First-principles data

According to DFT (r2SCAN), the Ni-Al compound NiAl7 in C2/m has a theoretical band gap of 0.00 eV.
At the hybrid DFT (HSE06) level, In2BAlSb2P2 in P1 shows a theoretical band gap of 0.95 eV.